Simulation summary

Q: What does r²SCAN+rVV10 give for Cd4OS3 (I-42m, #121)?
A: The shear modulus μ is 15 GPa and the elastic modulus is 43 GPa.

Q: What does r²SCAN give for B2 ScAl (Pm-3m)?
A: The shear modulus μ is 47 GPa and the elastic modulus is 118 GPa.

Q: What does r²SCAN give for NbScBC (Cmcm, #63)?
A: The shear modulus μ is 132 GPa and the elastic modulus is 325 GPa.

Task: estimate the r²SCAN result for Cr5B6 (Cmmm).
Answer: shear modulus μ 228 GPa and elastic modulus 539 GPa

Q: What does r²SCAN give for Ga2Ta5N (I4/mmm, #139)?
A: The shear modulus μ is 65 GPa and the elastic modulus is 176 GPa.